Calculated properties

BaCO3 in R3m, no. 160; GGA-PBEsol; C13 35.55 GPa; C33 38.70 GPa; C44 20.02 GPa; Hill-averaged Poisson ratio 0.286; polycrystalline longitudinal elastic wave velocity vl 4.241 km/s; transverse elastic wave velocity in the polycrystal 2.321 km/s
LuYO3 in P3m1; GGA-PBEsol; C13 104.8 GPa; C33 187.5 GPa; C44 86.93 GPa; Hill-averaged Poisson ratio 0.360; polycrystalline longitudinal elastic wave velocity vl 5.234 km/s; transverse elastic wave velocity in the polycrystal 2.446 km/s